Computed values

| Compound | Method | Remark | Minimum activation energy for surface diffusion by hopping [eV] | Ea (exchange mechanism, adatom with surface atom) [eV] |
|---|---|---|---|---|
| single tungsten adatom on Cu(100) whose surface layer is a quarter Sn | RPBE | not checked against measurements; the adatom is metastable, as it's lower once it enters or rearranges the surface; the added element's arrangement is assumed | 0.378 | 0.005 |